Simulation summary

Q: What does DFT (r2SCAN) give for tetragonal LaUTe₂ (P4/mmm)?
A: The density is 7.99 g/cm³, the cohesive energy is 4.86 eV/atom and the states at Fermi level is 0.685 per eV per atom.

Task: estimate the DFT (r2SCAN) result for tetragonal Sr₂ZnGe₂OSe₄S₂ (P-42₁m).
Answer: density 4.28 g/cm³, energy above competing phases 12 meV/atom and cohesive energy 3.99 eV/atom

Q: What does r²SCAN+rVV10 give for cubic CsAcTe₂ (Fm-3m)?
A: The density is 6.92 g/cm³, the energy above competing phases is 264 meV/atom and the cohesive energy is 3.92 eV/atom.

Task: estimate the DFT (r2SCAN) result for trigonal Zr₃Cu₅Al₃ (P3m1).
Answer: density 6.42 g/cm³, cohesive energy 4.67 eV/atom and states at Fermi level 0.279 per eV per atom

Task: estimate the DFT (r2SCAN) result for tetragonal LaIrGa₂Ge (I4mm).
Answer: density 8.99 g/cm³, energy above competing phases 1 meV/atom, cohesive energy 4.92 eV/atom and states at Fermi level 0.42 per eV per atom

Q: What does DFT (r2SCAN) give for triclinic Pb₂GaF₇ (P-1)?
A: The density is 6.94 g/cm³, the energy above competing phases is 7 meV/atom and the cohesive energy is 4.18 eV/atom.

Task: estimate the DFT (r2SCAN) result for tetragonal KIr₂As₂ (I4/mmm).
Answer: density 8.79 g/cm³, cohesive energy 4.71 eV/atom and states at Fermi level 0.25 per eV per atom

Experiment gives KH4F5 (scheelite type, I41/a) a density of 1.7 g/cm³ (single crystal, X-ray density, single-crystal X-ray diffraction).
Task: estimate the r²SCAN+rVV10 result for tetragonal KH₄F₅ (I-42m).
Answer: density 1.87 g/cm³, energy above competing phases 31 meV/atom and cohesive energy 3.47 eV/atom

Q: What does r²SCAN+rVV10 give for rhombohedral BaCu (R-3m)?
A: The density is 4.79 g/cm³, the energy above competing phases is -14 meV/atom, the cohesive energy is 3.20 eV/atom and the states at Fermi level is 0.52 per eV per atom.

Q: What does DFT (r2SCAN) give for cubic KLiSiF₆ (F-43m)?
A: The density is 2.84 g/cm³, the energy above competing phases is 36 meV/atom and the cohesive energy is 4.74 eV/atom.

Task: estimate the DFT (r2SCAN) result for LiMgTa4O12 (Cmmm).
Answer: density 7.59 g/cm³, energy above competing phases 81 meV/atom, cohesive energy 6.76 eV/atom and states at Fermi level 0.26 per eV per atom

Task: estimate the DFT (r2SCAN) result for monoclinic GdMo₂SbO₉ (C2/c).
Answer: density 4.93 g/cm³, energy above competing phases -6 meV/atom and cohesive energy 5.71 eV/atom